DFT results

crystal, space group, system, theory, remark, result
"ZrO2 with the monoclinic P21/c structure, Lu acceptors on 6.25% of the cation sublattice, O-site vacancies (1.56%) providing charge compensation", -, "zero stress, one Zr30Lu2O63 special quasirandom structure (SQS)", HSE06 on r²SCAN+rVV10 geometries, not checked against measurements, calculated band gap (counting any defect levels) 5.03 eV
ZrO2, P42/nmc, Re on Zr's site, HSE06 hybrid DFT, -, "distance from the Re atom to its nearest neighbour, O (charge +3) 1.76 Å; displacement of the Re atom from the lattice site (charge +3) 0.31 Å; distance from the Re atom to its nearest neighbour, O (charge +2) 1.80 Å; displacement of the Re atom from the lattice site (charge +2) 0.24 Å; distance from the Re atom to its nearest neighbour, O (charge +1) 1.91 Å; displacement of the Re atom from the lattice site (charge +1) 0.02 Å"